We ran scalar-relativistic CCSD(T) on the isolated neutral He–F diatomic system (classical trajectories on the repulsive branch of the lowest potential curve found, at the stated c.m. energy) (remark: not checked against measurements) and found that its transport cross section at 100 eV is 0.595 Å², its transport cross section at 300 eV is 0.272 Å², its transport cross section at 1000 eV is 0.0911 Å² and its transport cross section at 3000 eV is 0.0245 Å².

When an isolated pair of neutral K and Lu atoms (lowest electronic state found, classical scattering by the repulsive part of the potential, by centre-of-mass energy) is calculated with scalar-relativistic ωB97M-V (remark: not checked against measurements), the transport cross section at 100 eV is 4.36 Å², the transport cross section at 300 eV is 2.61 Å², the transport cross section at 1000 eV is 1.39 Å² and the transport cross section at 3000 eV is 0.723 Å².